We ran DFT (r2SCAN) on crystalline IrNb on amorphous Al2O3 with 4.5 O/nm² between them (remark: a learned potential made the glass; this method failed its lab check) and found that its EWF is 4.917 eV.
When Pm-3m LiTl(100) on Pbca PdS2(001) is calculated with r²SCAN+rVV10 with HSE06 band edges (remark: this method failed a lab check: a barrier's change between two metals on one substrate), the φBn is 0.23 eV and the φBp is 0.68 eV.
When a TaN(10-10) [P-6m2]/TaIr3(100) stack is calculated with r²SCAN+rVV10, the interface separation energy is 3.54 J/m^2, the shortest interatomic distance across the interface is 2.03 Å and the ΔΦ (TaN relative to TaIr3) is 0.35 eV.
We ran r²SCAN with HSE06 band edges on Lu in contact with Ge(110) and found that its φBn is 0.45 eV and its φBp is 0.20 eV.
When the HoAs(100)/Ge3N4(10-10) interface is calculated with r²SCAN+rVV10 with HSE06 band edges (remark: this method failed a lab check: a barrier's change between two metals on one substrate; 4f levels left out), the φBn is 1.92 eV and the φBp is 1.90 eV.
When PtSn2 in contact with SiGe(100) is calculated with r²SCAN with HSE06 band edges (remark: this method failed its lab check), the φBn is 0.82 eV and the φBp is 0.22 eV.
We ran r²SCAN with HSE06 band edges on Ag3Sb in contact with a-Al2O3 (remark: a learned potential made the glass; doubtful) and found that its φBp is 3.918 eV.
When a Ru(0001)/KBr(100) stack is calculated with r²SCAN+rVV10 (remark: this method failed a lab check: work of separation), the interface separation energy is 0.51 J/m^2.
We ran r²SCAN+rVV10 on 1L-phosphorene supported on Pd(100) and found that its Wad (unrelaxed) is 2.903 J/m^2, its vertical distance between the monolayer and the surface is 1.984 Å, its contact work function is 5.163 eV and its change in vacuum level upon adsorption of the 2D material is -0.612 eV.
We ran DFT (r2SCAN) on largely disordered MoY in contact with a-HfO2 (remark: a learned potential made the glass; this method failed its lab check) and found that its EWF is 3.416 eV.
We ran r²SCAN+rVV10 on a Sn(100)/ε-GaSe(0001) stack and found that its shortest interatomic distance across the interface is 3.64 Å and its dipole-induced potential shift at the interface is -0.06 eV.
We ran DFT (r2SCAN) on bismuth impurity on the Si site at the C49 TiSi2(010)/Si(001) interface (0.84×10¹⁴ per cm²) (remark: the contact is strongly strained; the reference site may not be converged; an idealized interface; this method failed its lab check) and found that its ΔE_seg (bulk Si → interface) is -0.95 eV and its E_interface − E_bulk(C49-TiSi2) of the dopant is -2.76 eV.
When a Bi4Si3O12(110)/BaPdS2(010) stack is calculated with r²SCAN+rVV10, the interface separation energy is 0.57 J/m^2, the shortest interatomic distance across the interface is 2.63 Å and the dipole-induced potential shift at the interface is 0.70 eV.
When 1L-MoSeTe/1L-MoSi2N4 is calculated with r²SCAN+rVV10 with HSE06 band edges (remark: this method failed a lab check: barrier for holes), the hole barrier from MoSi2N4 into MoSeTe is -1.033 eV.
When Ca(001) on TaB(111) (CrB structure) is calculated with r²SCAN+rVV10, the work of interfacial separation per unit area is 2.04 J/m^2, the Wad (capped at 2γ_metal) is 1.10 J/m^2, the equilibrium contact angle is 0 deg and the interface distance d_int is 2.25 Å.
When SrAl4O7(001) covered by InGaSb2(100) [zincblende (110)] is calculated with r²SCAN+rVV10 with HSE06 band edges, the hole barrier from InGaSb2 into SrAl4O7 is 3.23 eV and the electron barrier from SrAl4O7 into InGaSb2 is -2.25 eV.